Simulation summary

| Crystal | System | Functional | Remark | Solute-induced increase in specific grain boundary resistance [fΩ m²] | RA product [fΩ m²] | Electron reflection coefficient R (mean), (3 -4 0) side incidence [%] | Electron reflection coefficient R (mean), (2 -11 10) side incidence [%] | Area-normalised Landauer conductance, G/A [×10¹⁵ S/m²] |
|---|---|---|---|---|---|---|---|---|
| interstitial N at the 52.2° Σ75 asymmetric GB in bcc Mo with (3 -4 0)/(2 -11 10) planes | position 1 in the MLIP stability order of 147 sites (most stable = 1), coverage of 0.67 solute atoms per nm² | r2SCAN + Landauer transport | this method missed its lab check on pure metals' clean boundaries | 0.024 | 0.969 | 53.6 | 52.9 | 0.5501 |